Calculated properties

r2SCAN+rVV10 gives monolayer boron phosphide on a polar monolayer of CuInP2Se6 (2×2 on 1×1 cells, the polar layer strained to fit, the polar layer's dipole away from boron phosphide, which lies on its side without the Cu) (remark: not checked against measurements) a valence band offset (boron phosphide's edge minus the polar layer's) of 0.527 eV, a valence band edge of boron phosphide relative to the vacuum below the polar layer of -5.047 eV, a conduction band offset (boron phosphide's edge minus the polar layer's) of 0.256 eV and a conduction band edge of boron phosphide relative to the vacuum below the polar layer of -3.946 eV.

rev-vdW-DF2 predicts that monolayer PtS2 on a polar monolayer of CuGaP2Se6 (√3×√3 on 1×1 cells, rotated by 30°, the polar layer strained to fit, the polar layer's dipole away from PtS2, which lies on its side without the Cu) (remark: not checked against measurements; the polarity is only the starting one, as the polar layer doesn't keep both) has a valence band maximum of PtS2 relative to that of the polar layer of -0.919 eV, a PtS2 VBM vs. vacuum below the polar layer of -5.972 eV, a CBM of PtS2 relative to the CBM of the polar layer of 0.065 eV and a PtS2 CB edge vs. vacuum below the polar layer of -4.336 eV.

r2SCAN+rVV10 predicts that monolayer ZrS2 supported by a polar CuInP2Se6 monolayer (cells: √3×√3 on 1×1, rotation: 30°, strained to fit: polar layer, its dipole: away from ZrS2, its contact side: without Cu) (remark: not checked against measurements) has a valence band maximum of ZrS2 relative to that of the polar layer of -0.820 eV, a ZrS2 VBM vs. vacuum below the polar layer of -6.370 eV, a CBM of ZrS2 relative to the CBM of the polar layer of -0.741 eV and a ZrS2 CB edge vs. vacuum below the polar layer of -4.835 eV.

rev-vdW-DF2 with spin-orbit coupling predicts that monolayer GaSe-type AlTe on a polar α-In2Se3-type In2S3 monolayer (1×1/1×1, polar layer adapted to the lattice by strain, P toward GaSe-type AlTe, stacked on the fourfold-metal face) (remark: not checked against measurements) has a valence band offset (GaSe-type AlTe's edge minus the polar layer's) of 0.199 eV, a valence band edge of GaSe-type AlTe relative to the vacuum below the polar layer of -6.969 eV, a conduction band offset (GaSe-type AlTe's edge minus the polar layer's) of 0.970 eV and a conduction band edge of GaSe-type AlTe relative to the vacuum below the polar layer of -5.253 eV.

r2SCAN+rVV10 gives monolayer HfSe2 supported by a polar CuBiP2Se6 monolayer (HfSe2(√3×√3)/polar layer(1×1), interlayer twist 30°, polar layer strained to commensurability, its Cu side at the interface, its dipole toward the interface) (remark: not checked against measurements) a valence band maximum of HfSe2 relative to that of the polar layer of -0.199 eV, a HfSe2 VBM vs. vacuum below the polar layer of -6.140 eV, a CBM of HfSe2 relative to the CBM of the polar layer of -0.995 eV and a HfSe2 CB edge vs. vacuum below the polar layer of -5.196 eV.

HSE06 on r2SCAN+rVV10 geometries predicts that the ML HfSe2/ML Al2Se3 vdW heterostructure (Al2Se3 in the polar α-In2Se3 phase) ((1×1) on (1×1), polar sheet strained to be commensurate, its out-of-plane polarisation away from the HfSe2 stacked on its six-fold coordinated side) (remark: not checked against measurements) has a valence band maximum of HfSe2 relative to that of the polar layer of 1.045 eV, a HfSe2 VBM vs. vacuum below the polar layer of -4.127 eV and a HfSe2 CB edge vs. vacuum below the polar layer of -2.883 eV.

r2SCAN+rVV10 predicts that monolayer GaS supported by a polar CuBiP2S6 monolayer (cells: √3×√3 on 1×1, rotation: 30°, strained to fit: polar layer, its dipole: away from GaS, its contact side: without Cu) (remark: not checked against measurements) has a valence band maximum of GaS relative to that of the polar layer of -0.130 eV, a GaS VBM vs. vacuum below the polar layer of -6.117 eV, a CBM of GaS relative to the CBM of the polar layer of 0.223 eV and a GaS CB edge vs. vacuum below the polar layer of -3.493 eV.

optB86b-vdW gives monolayer ZrS2 on a polar monolayer of CuBiP2S6 (√3×√3 on 1×1 cells, rotated by 30°, the polar layer strained to fit, the polar layer's dipole away from ZrS2, which lies on its side without the Cu) (remark: not checked against measurements) a valence band maximum of ZrS2 relative to that of the polar layer of -0.150 eV, a ZrS2 VBM vs. vacuum below the polar layer of -6.217 eV, a CBM of ZrS2 relative to the CBM of the polar layer of -1.019 eV and a ZrS2 CB edge vs. vacuum below the polar layer of -5.091 eV.

optB86b-vdW predicts that the ML SnS2/ML In2Te3 vdW heterostructure (In2Te3 in the polar α-In2Se3 phase) (2×2/√3×√3 stacking, 30° rotation, mismatch taken up by the polar layer, its sixfold-coordinated side facing SnS2 and its dipole pointing away) (remark: not checked against measurements; rough, as the gap is nearly or fully closed) has a valence band maximum of SnS2 relative to that of the polar layer of -1.378 eV, a SnS2 VBM vs. vacuum below the polar layer of -5.932 eV, a CBM of SnS2 relative to the CBM of the polar layer of -0.463 eV and a SnS2 CB edge vs. vacuum below the polar layer of -4.475 eV.